[vdW-DF2] hexafluorobutadiene adsorbed on bare TiN(111), ending in Ti, coverage 1.08 per nm², intact (remark: at best metastable, as a reacted form is lower in r2SCAN+rVV10): d_min(F_ads-Ti_surf) = 2.38 Å